OH-terminated α-cristobalite SiO<sub>2</sub>(101) with 4.9 single Si-OH groups per nm², band of the umbrella of CH3 bonded to Ga (2 modes per cell) at the reacting site after the step Hf-O-H* + GaMe3 → Hf-O-GaMe2* + CH4 (earlier: HfCl4 binds at O-H and loses Cl as HCl, then H2O replaces the grafted group's Cl with OH, releasing HCl (three times)), lateral cell size 1.6 nm²; DFT-PBEsol (remark: not checked against measurements; the product may have lower forms); infrared intensity (per cell, field normal to the surface) 6.8 km/mol
H-terminated Si(100)-(2×1) (one H per dimer atom), band of the antisymmetric deformation of CH3 bonded to O (4 modes per cell) at the reacting site after the step Si-H* + SiPh(OMe)3 → Si-SiPh(OMe)2* + MeOH, lateral cell size 1.2 nm²; rev-vdW-DF2 (remark: not checked against measurements; the product may have lower forms); infrared intensity (per cell, field normal to the surface) 4.4 km/mol